First-principles data

tetragonal lanthanum nickel borocarbide (I4/mmm, No. 139), at the lattice parameters of LuNi2B2C by PBE → density of states within about 0.2 eV of the Fermi energy 0.497 states/eV per atom
cubic Rb2PdF6 (Fm-3m, No. 225), (001) in-plane biaxial strain of -3% by PBEsol+SOC → calculated minimum direct energy gap 2.124 eV
tetragonal Ti5RhAl10 (P4mm, No. 99) by PET-OMat-S (machine-learned potential) → volume per atom 15.7 Å³/atom
monoclinic Ti3PdSi4 (Pm, No. 6) by PBE (remark: doubtful: it includes the strain energy of another functional's geometry) → formation energy per atom -0.57 eV/atom
monoclinic Ge2STe (Cm, No. 8), (001) in-plane biaxial strain of +2% by PBEsol → calculated bandgap 0.21 eV
monoclinic WMo3Se3Te5 (Pm, No. 6), (001) in-plane biaxial strain of +1.5% by r2SCAN+D3(BJ) → volume per atom 24.2 Å³/atom
MnFeGa2F10 (C2/m), -1.5% biaxial strain in the (001) plane by PBE → net spin moment 0.64 μB/atom
trigonal Cd6S3SeTe2 (P3m1, No. 156) by PET-OMAD-S (machine-learned potential) → Hill-averaged shear modulus GH 14.87 GPa, isotropic Young's modulus in the Voigt–Reuss–Hill (VRH) scheme 40.59 GPa, elastic constant C11 68.98 GPa, elastic constant C12 41.53 GPa, elastic constant C13 36.70 GPa, elastic constant C33 83.17 GPa